{"formula": "gas-phase dissociative ionization e⁻ + AlMe3(NHMe2) → AlMe2(NHMe2)⁺ + CH3 + 2 e⁻", "xc": "ωB97M-V//ωB97X-D3(BJ)", "remark": "not checked against measurements", "thermochemical onset at 0 K [eV]": 8.37}
{"formula": "gas-phase ion-pair formation e⁻ + PMe3 → PMe2⁺ + CH3⁻ + e⁻", "xc": "PBE0-D3(BJ)//ωB97X-D3(BJ)", "remark": "not checked against measurements", "thermochemical onset at 0 K [eV]": 11.07}
{"formula": "gas-phase dissociative electron attachment e⁻ + GaMe2(OEt) → GaMe2⁻ + OEt", "xc": "PBE0-D3(BJ)//ωB97X-D3(BJ)", "remark": "not checked against measurements; a structure keeps a stray imaginary mode", "thermochemical onset at 0 K [eV]": 2.95}
{"formula": "gas-phase dissociative electron attachment e⁻ + nBuNH2 → CH3CH2CH2CH2NH⁻ + H", "case": "parent molecule: butylamine", "xc": "CCSD(T)//ωB97X-D3(BJ)", "remark": "not checked against measurements", "thermochemical onset at 0 K [eV]": 3.54}
{"formula": "the gas-phase dissociative electron attachment e⁻ + ZnH(NEt2) → Zn(NEt2) + H⁻", "xc": "CCSD(T)//ωB97X-D3(BJ)", "remark": "not checked against measurements", "thermochemical onset at 0 K [eV]": 2.81}
{"formula": "the gas-phase ion-pair formation e⁻ + Mo(O)MeCl → MoMeCl⁺ + O⁻ + e⁻", "xc": "B2GP-PLYP-D3(BJ)//ωB97X-D3(BJ)", "remark": "not checked against measurements", "thermochemical onset at 0 K [eV]": 13.51}
{"formula": "the gas-phase dissociative ionization e⁻ + GeH2(GeH3) → GeH(GeH3) + H⁺ + 2 e⁻", "xc": "CCSD(T)//ωB97X-D3(BJ)", "remark": "not checked against measurements", "thermochemical onset at 0 K [eV]": 16.10}
{"formula": "gas-phase dissociative electron attachment e⁻ + TaCl4(acac) → TaCl3(acac) + Cl⁻", "case": "acac: acetylacetonato", "xc": "B2GP-PLYP-D3(BJ)//ωB97X-D3(BJ)", "remark": "not checked against measurements", "thermochemical onset at 0 K [eV]": 0.30}
{"formula": "gas-phase dissociative ionization e⁻ + SbH2Et → SbH2⁺ + C2H5 + 2 e⁻", "xc": "r2SCAN-D4//ωB97X-D3(BJ)", "remark": "not checked against measurements", "thermochemical onset at 0 K [eV]": 10.90}
{"formula": "gas-phase dissociative ionization e⁻ + TeHEt → TeH⁺ + C2H5 + 2 e⁻", "xc": "B2GP-PLYP-D3(BJ)//ωB97X-D3(BJ)", "remark": "not checked against measurements", "thermochemical onset at 0 K [eV]": 11.07}
{"formula": "the gas-phase dissociative electron attachment e⁻ + TaHCl → TaH + Cl⁻", "xc": "B2GP-PLYP-D3(BJ)//ωB97X-D3(BJ)", "remark": "not checked against measurements; includes a large, rough spin-orbit shift; a ground state's spin is unsure", "thermochemical onset at 0 K [eV]": 1.31}
{"formula": "the gas-phase dissociative electron attachment e⁻ + Sn(O)Me2 → SnMe2⁻ + O", "xc": "r2SCAN-D4//ωB97X-D3(BJ)", "remark": "not checked against measurements", "thermochemical onset at 0 K [eV]": 2.91}
{"formula": "gas-phase ion-pair formation e⁻ + GaMe2 → GaMe⁺ + CH3⁻ + e⁻", "xc": "B2GP-PLYP-D3(BJ)//ωB97X-D3(BJ)", "remark": "not checked against measurements", "thermochemical onset at 0 K [eV]": 9.19}
{"formula": "PdO⁺ + Br + 2e⁻ channel in electron ionization of gaseous PdOBr", "xc": "ωB97M-V//ωB97X-D3(BJ)", "remark": "not checked against measurements", "thermochemical onset at 0 K [eV]": 11.16}
{"formula": "the gas-phase dissociative electron attachment e⁻ + Al(tBu) → Al + tBu⁻", "xc": "PBE0-D3(BJ)//ωB97X-D3(BJ)", "remark": "not checked against measurements", "thermochemical onset at 0 K [eV]": 2.54}
{"formula": "gas-phase dissociative electron attachment e⁻ + LaCl2(NHMe) → LaCl2⁻ + NHMe", "xc": "CCSD(T)//ωB97X-D3(BJ)", "remark": "not checked against measurements", "thermochemical onset at 0 K [eV]": 2.53}